DFT results

Y3Pt3Al8 (C2/m, #12)
functional: DFT-r2SCAN
Bader volume averaged over Y sites: 15.4 Å3
Bader volume averaged over Pt sites: 34.9 Å3
Bader volume averaged over Al sites: 13.0 Å3